DFT results

Compound	System	Theory	Remark	Harmonic wavenumber [cm-1]
Q³ α-cristobalite SiO2(101) surface (4.9 SiOH nm⁻²)	band of the torsion of OH bonded to Si (mixed with the bend of OH bonded to Si; the higher in wavenumber of 2 such; one mode per cell) at the reacting site after the step Hf-O-H* + SiH(NMe2)3 → Hf-O-SiH(NMe2)2* + HNMe2 (earlier: HfCl4 binds at O-H and loses Cl as HCl, then H2O replaces the grafted group's Cl with OH, releasing HCl (three times)), simulation cell of 1.6 nm²	r²SCAN+rVV10	such values missed their lab check in r2SCAN+rVV10; the product may have lower forms	919
ferroelectric orthorhombic hafnium oxide	N_{O}–Zr_{Hf} complex, charge +1, at a 3-fold site of O, C1 symmetry, local vibrational mode: the only one	HSE06 at r²SCAN's lattice	its lab check passed, but had no case like this; the structure may be metastable in r2SCAN; may lie within the host's longitudinal optical band	861
β-Si3N4(0001) with 6.0 OH and 6.0 NH per nm²	gain peak (mostly the antisymmetric deformation of CH3 bonded to N; the 2nd highest in wavenumber of 3 such) in the infrared difference spectrum (after less before, reacting groups only, field normal to the surface, 20 cm-1 line width) of the step O-H* + Hf(NMe2)4 → O-Hf(NMe2)3* + HNMe2, 1.5 nm² cell	r²SCAN+rVV10	such values missed their lab check in r2SCAN+rVV10; the product may have lower forms	1468